{"compound": "Tutton salt Rb2Cr(SO4)2·6H2O", "method": "r²SCAN+U", "magnetization M [μB/atom]": 0.13}